Simulation summary

Compound	Space group	Theory	Result
NaBaP3O6N3H3	C2/m	r²SCAN	VB1–VB2 splitting 0.32 eV
KCaAlTe3	Cmcm	r²SCAN+rVV10	cell volume per atom 34 A^3/atom
SrSn3Br8	R-3m	r²SCAN+rVV10	minimum Sn–Br interatomic distance 2.99 Å; minimum Sr–Br interatomic distance 3.04 Å
HoIrIn	P-62m	r²SCAN	minimum Ir–In interatomic distance 2.74 Å; minimum Ho–Ir interatomic distance 2.99 Å
YAu2Zn2Ga2	R-3m	r²SCAN	cell volume per atom 18 A^3/atom
CsCrP2O2Se4S	C2	r²SCAN+rVV10	cell volume per atom 24 A^3/atom
BaMgTiF7	P2_1/c	r²SCAN+U	convex hull distance ΔE_hull 1 meV/atom; volumetric mass density 4.28 g/cm³
K3SbSe4	R3c	r²SCAN+rVV10	principal EFG component V_zz at the K site -1.98 ×10²¹ V/m²; potassium electric field gradient (EFG) asymmetry parameter 0.09; K NQCC (absolute value) 2.89 MHz; highest-frequency K NQR line 1.45 MHz; principal EFG component V_zz at the Sb site -1.71 ×10²¹ V/m²; antimony electric field gradient (EFG) asymmetry parameter 0.00
C20H12ClO2PS	P-1	r²SCAN+rVV10	VB1–VB2 splitting 0.18 eV
AuPb3	I-42m	r²SCAN	unscreened Drude plasma energy 3.93 eV; minimum unscreened ħω_p over polarizations 3.44 eV; lowest plasmon energy 11.16 eV; −ε_1/ε_2 at 633 nm 0.72; solar absorptance α_s (opaque) 24 %; fraction of daylight transmitted by a 10-nm-thick film 15 %
La5Au4In	P4/mmm	r²SCAN	number of electrons in occupied 5s states per In atom 1.2; occupied In 5s band centre relative to E_F -5.29 eV; number of electrons in occupied 5p states per In atom 2.0; occupied In 5p band centre relative to E_F -1.41 eV
La12ScAl3	P4/mmm	r²SCAN	plasma frequency 2.92 eV; Fermi-surface rms average of v_F 2.88 ×10⁵ m/s; resistivity–mean free path product (ρλ) 18.3 ×10⁻¹⁶ Ω m²; plasma frequency along the direction where it is lowest 2.69 eV; maximum plasma energy ħω_p 3.03 eV; ρλ along the most favorable axis 17.1 ×10⁻¹⁶ Ω m²
Ba5Sr2Ag	Pbam	r²SCAN	electron population outside the atomic regions per formula unit 0.10
LaCoNi	Imma	r²SCAN	volume scaling exponent of the magnetic moment 1.47; bulk modulus 83.2 GPa
Ta3W13	Amm2	r²SCAN	density of states at the Fermi level 0.34 per eV per atom
CeOs2B2	Fddd	r²SCAN	(ρλ)_max (worst transport axis) 24.7 ×10⁻¹⁶ Ω m²; degree of transport spin polarisation -49 %